- BiAc6O12 in R-3: r2SCAN meta-GGA average partial charge on bismuth by Bader partitioning 2.53 e, average partial charge on actinium by Bader partitioning 2.27 e, average partial charge on oxygen by Bader partitioning -1.34 e
- Tl2KSbF6 in P21/c: r2SCAN meta-GGA average partial charge on potassium by Bader partitioning 0.89 e, average partial charge on thallium by Bader partitioning 0.87 e, average partial charge on antimony by Bader partitioning 2.24 e, average partial charge on fluorine by Bader partitioning -0.81 e
- ZnCu11 in P2/m: r2SCAN meta-GGA average partial charge on copper by Bader partitioning -0.02 e, average partial charge on zinc by Bader partitioning 0.24 e
- Nb2Pd9Zn in P4/mmm: r2SCAN meta-GGA average partial charge on niobium by Bader partitioning 1.52 e, average partial charge on palladium by Bader partitioning -0.39 e, average partial charge on zinc by Bader partitioning 0.51 e
- Mo4Nb5Ta in P4/mmm: r2SCAN meta-GGA average partial charge on tantalum by Bader partitioning -0.07 e, average partial charge on niobium by Bader partitioning 0.48 e, average partial charge on molybdenum by Bader partitioning -0.58 e
- In3Zr3Hf2 in Immm: r2SCAN meta-GGA average partial charge on hafnium by Bader partitioning 0.38 e, average partial charge on zirconium by Bader partitioning 0.82 e, average partial charge on indium by Bader partitioning -1.07 e
- rhodium orthovanadate (RhVO4) in I41md: r2SCAN meta-GGA average partial charge on rhodium by Bader partitioning 1.57 e, average partial charge on vanadium by Bader partitioning 2.31 e, average partial charge on oxygen by Bader partitioning -0.97 e
- Ag3Ca in Pmmn: r2SCAN meta-GGA average partial charge on calcium by Bader partitioning 1.39 e, average partial charge on silver by Bader partitioning -0.46 e
- RhNi3Y2P4 in P-4m2: r2SCAN meta-GGA average partial charge on yttrium by Bader partitioning 1.77 e, average partial charge on nickel by Bader partitioning -0.11 e, average partial charge on rhodium by Bader partitioning -0.48 e, average partial charge on phosphorus by Bader partitioning -0.69 e
- Mn2ZnCs3Cl9 in R3m: r2SCAN+U+rVV10 average partial charge on cesium by Bader partitioning 0.88 e, average partial charge on zinc by Bader partitioning 1.23 e, average partial charge on manganese by Bader partitioning 1.44 e, average partial charge on chlorine by Bader partitioning -0.75 e
- Co3ErB2 in P6/mmm: r2SCAN meta-GGA average partial charge on erbium by Bader partitioning 1.54 e, average partial charge on cobalt by Bader partitioning -0.20 e, average partial charge on boron by Bader partitioning -0.47 e
- Ga4PdNiSr2 in Amm2: r2SCAN meta-GGA average partial charge on strontium by Bader partitioning 1.35 e, average partial charge on nickel by Bader partitioning -0.72 e, average partial charge on palladium by Bader partitioning -1.06 e, average partial charge on gallium by Bader partitioning -0.23 e
- CoNi2Se2 in Ibam: r2SCAN meta-GGA average partial charge on nickel by Bader partitioning 0.33 e, average partial charge on cobalt by Bader partitioning 0.25 e, average partial charge on selenium by Bader partitioning -0.45 e
- Pt9Fe2Nb in P4/mmm: r2SCAN meta-GGA average partial charge on niobium by Bader partitioning 1.75 e, average partial charge on iron by Bader partitioning 1.03 e, average partial charge on platinum by Bader partitioning -0.42 e
- lutetium digermanate (Lu2Ge2O7) in P-1: r2SCAN meta-GGA average partial charge on lutetium by Bader partitioning 2.27 e, average partial charge on germanium by Bader partitioning 2.48 e, average partial charge on oxygen by Bader partitioning -1.36 e
- Rh2Li3NaO6 in C2/m: r2SCAN meta-GGA average partial charge on sodium by Bader partitioning 0.86 e, average partial charge on lithium by Bader partitioning 0.91 e, average partial charge on rhodium by Bader partitioning 1.57 e, average partial charge on oxygen by Bader partitioning -1.12 e
- PdRb2Se16 in P-4b2: r2SCAN+rVV10 average partial charge on rubidium by Bader partitioning 0.86 e, average partial charge on palladium by Bader partitioning 0.06 e, average partial charge on selenium by Bader partitioning -0.11 e
- Y4Ni13C4 in Cmmm: r2SCAN meta-GGA average partial charge on yttrium by Bader partitioning 1.72 e, average partial charge on nickel by Bader partitioning -0.22 e, average partial charge on carbon by Bader partitioning -1.00 e
- Cs2TeF7 in C2/c: r2SCAN meta-GGA average partial charge on cesium by Bader partitioning 0.94 e, average partial charge on tellurium by Bader partitioning 3.18 e, average partial charge on fluorine by Bader partitioning -0.72 e
- Cu6Pt5Pd in P2/m: r2SCAN meta-GGA average partial charge on palladium by Bader partitioning -0.15 e, average partial charge on platinum by Bader partitioning -0.43 e, average partial charge on copper by Bader partitioning 0.39 e
- β-ErH2 in Fm-3m: r2SCAN meta-GGA average partial charge on erbium by Bader partitioning 1.66 e, average partial charge on hydrogen by Bader partitioning -0.83 e
- Co3MgBiO8 in R-3m: r2SCAN+U average partial charge on bismuth by Bader partitioning 2.49 e, average partial charge on magnesium by Bader partitioning 1.77 e, average partial charge on cobalt by Bader partitioning 1.47 e, average partial charge on oxygen by Bader partitioning -1.08 e
- Sc2MnCo2 in Immm: r2SCAN meta-GGA average partial charge on scandium by Bader partitioning 1.49 e, average partial charge on manganese by Bader partitioning -0.20 e, average partial charge on cobalt by Bader partitioning -1.39 e
- ZnMg2N2 in I4/mmm: r2SCAN meta-GGA average partial charge on magnesium by Bader partitioning 1.70 e, average partial charge on zinc by Bader partitioning 0.68 e, average partial charge on nitrogen by Bader partitioning -2.04 e